Calculated properties

According to DFT (r2SCAN), Co15Mg16Ge16As [I-42m] has a net spin moment of 0.00 μ_B/atom.
According to r2SCAN+U, Ni3O4 [Cmmm] has a net spin moment of 0.00 μ_B/atom.
At the DFT (r2SCAN) level, IrMnZr [Cmcm] shows a net spin moment of 0.05 μ_B/atom.
At the DFT (r2SCAN) level, Mn3SiC [R-3m] shows a net spin moment of 0.00 μ_B/atom.
At the r2SCAN+rVV10 level, SmCsSiS4 [P212121] (remark: 4f moments left out) shows a net spin moment of 0.00 μ_B/atom.
At the r2SCAN+rVV10 level, ScSbS3 [P21/m] shows a net spin moment of 0.00 μ_B/atom.
According to r2SCAN+rVV10, ScPt6Sb [P4/mmm] has a net spin moment of 0.00 μ_B/atom.
According to hybrid DFT (HSE06), SnRb2P2 [Ibam] has a net spin moment of 0.00 μ_B/atom.